First-principles data

PBEsol+DMFT predicts that Heusler AlCo₂Nb has a largest lasting moment of a d shell in the paramagnet of 0.545 μB, a largest instantaneous moment of a d shell of 1.706 μB and a mass enhancement of the quasiparticles of 2.001.

HISS+SOC predicts that a (010)-oriented surface of Al₂ZnAu₂ [Pmmn, orthorhombic] (4.3 Å film) has a work function of 4.48 eV.

vdW-DF-C09 gives BaIr2BP [I4mm] a density of states within about 0.4 eV of the Fermi level of 0.282 states/eV per atom.

PBEsol gives the (11-20) surface of InGaF6 [R-3] (7.8 Å film) a calculated smallest direct gap of 3.410 eV.

HSE12s gives a (110)-oriented surface of Mo₃Nb₂Ta [Amm2, orthorhombic] (7.8 Å film) a density of states within about 0.2 eV of the Fermi level of 0.699 states/eV per atom.

HISS gives Y2RhSi2 [C2/m] a density of states within about 0.4 eV of the Fermi level of 0.448 states/eV per atom.

r²SCAN gives Pt₁₆Zn₂Si₉ [Cm, monoclinic] (middle pair) (remark: doubtful: it includes the strain energy of another functional's geometry) an interaction energy of the pair (negative for attraction) of 0.367 eV.

PBEsol predicts that a (11-20)-oriented surface of CaAl2Si2-type Mg₂BaAs₂ [P-3m1, trigonal] (6.7 Å film) has a surface energy of 0.77 J/m².

r2SCAN+SOC gives a (110)-oriented surface of Al₃Pt₂Rh [P4/mmm, tetragonal] (10.3 Å film) a work function of 4.95 eV.

HSE06 gives a (010)-oriented surface of Rh₂O₃(II) (10.3 Å film) a calculated smallest direct gap of 1.001 eV. When bulk Rh2O3 (III, Pbca) is measured, the band gap is 1.2 eV.

PBEsol predicts that a neutral vanadium antisite on the Hf site in RhV₃Hf₂ [R-3m, rhombohedral] (24-atom cell) has a density of states within about 0.4 eV of the Fermi level of 0.933 states/eV per atom.

rev-vdW-DF2 predicts that a sheet of MoSTe [Imm2] (1 layer) has an electron affinity of 4.20 eV.